Calculations on Fm-3m Fe3Al(100) on I41/a BaWO4(001) with r2SCAN+rVV10 yield a minimum distance across the interface d_min of 1.93 Å and an interface dipole potential step ΔV of 1.31 eV.

Calculations on P4₂/m PdS(100) with a P4₁2₁2 Ti₅Si₄(001) overlayer with r2SCAN+rVV10 yield a minimum distance across the interface d_min of 2.32 Å and an interface dipole potential step ΔV of -1.56 eV.

Calculations on P-43m Cu₃VS₄(110) with a P4/mmm CoPt(100) overlayer with r2SCAN+rVV10 yield a minimum distance across the interface d_min of 2.25 Å and an interface dipole potential step ΔV of -1.49 eV.

Calculations on F-43m InP(111)A with a P6₃/mmc Zr(0001) overlayer, lattice match 3 with r2SCAN+rVV10 yield a minimum distance across the interface d_min of 2.49 Å and an interface dipole potential step ΔV of 0.183 eV.

Calculations on I4/mmm Ba₂HfS₄(001) with an Im-3m K(100) overlayer with r2SCAN+rVV10 yield a minimum distance across the interface d_min of 3.00 Å and an interface dipole potential step ΔV of -0.600 eV.

With r2SCAN+rVV10, we obtain for Pnma Sb₂Se₃(100) with a P-6m2 WN(10-10) overlayer a minimum distance across the interface d_min of 3.19 Å and an interface dipole potential step ΔV of 0.332 eV.

Calculations on Fm-3m LiH(100) with a Pmmn RuB₂(110) overlayer with r2SCAN+rVV10 yield a minimum distance across the interface d_min of 1.26 Å and an interface dipole potential step ΔV of 2.28 eV.

Calculations on Fm-3m GeTe(100) with a Fm-3m Pb(111) overlayer with r2SCAN+rVV10 yield a minimum distance across the interface d_min of 3.14 Å and an interface dipole potential step ΔV of -0.452 eV.

Calculations on P63/mmc Na3Sb(0001) on Fd-3m Si(100) with r2SCAN+rVV10 yield a minimum distance across the interface d_min of 2.66 Å and an interface dipole potential step ΔV of -2.41 eV.

Calculations on Pnma LaYO₃(110) with a P6₃/mmc Zr(0001) overlayer, lattice match 4 with r2SCAN+rVV10 yield a minimum distance across the interface d_min of 2.03 Å and an interface dipole potential step ΔV of 3.32 eV.

With r2SCAN+rVV10, we obtain for Fm-3m AcH2(110) on F-43m GaAs(110) a minimum distance across the interface d_min of 2.93 Å and an interface dipole potential step ΔV of -2.65 eV.

Calculations on P6/mmm YSi2(11-20) on F-43m GaAs(111)B with r2SCAN+rVV10 yield a minimum distance across the interface d_min of 2.47 Å and an interface dipole potential step ΔV of -0.819 eV.